{"formula": "La₂CoSi₂", "sg": "No. 12", "xc": "BEEF-vdW", "density of electronic states g(E) within roughly 0.4 eV on either side of the Fermi level [states/eV per atom]": 0.850}
{"formula": "TiPt₇", "sg": "No. 12", "xc": "HISS", "density of electronic states g(E) within roughly 0.4 eV on either side of the Fermi level [states/eV per atom]": 0.571}
{"formula": "Ti3CrC4", "sg": "R-3m", "xc": "DFT (r2SCAN)", "density of electronic states g(E) within roughly 0.4 eV on either side of the Fermi level [states/eV per atom]": 0.314, "spin polarization near EF [%]": 50.63, "largest local magnetic moment (spin contribution) [μB]": 1.839}
{"formula": "La₃Pd", "sg": "No. 63", "case": "neutral V_La (14-fold site), 24-atom cell", "xc": "DFT-PBEsol", "density of electronic states g(E) within roughly 0.4 eV on either side of the Fermi level [states/eV per atom]": 1.308}